DFT results

[SevenNet-0 (machine-learned potential)] monoclinic Bi₂KCsO₄ [C2]: lowest optical phonon at the zone centre (negative if imaginary) = -35.45 cm⁻¹